Simulation summary

rock-salt LaP (Fm-3m); r²SCAN; volumetric mass density: 5.04 g/cm^3; energy relative to the most stable decomposition products: -235 meV per atom; E_coh: 5.48 eV per atom [expt.: density 5.157 g/cm³ (X-ray), cohesive energy 1050 kJ/mol (heats of formation)]
La5RuTe4 (I4/m, No. 87), neutral V(La); r²SCAN+rVV10; total magnetic moment difference (cell with one vacancy minus perfect cell): 0.00 μB
BiInO4 (Cmmm); HSE06 with spin-orbit coupling where it matters, at 300 K; HSE06 electron DOS mass: 0.15 m_0
LiBaB3S6 (Cc, No. 9); r²SCAN; formation energy from the elements: -1.1 eV per atom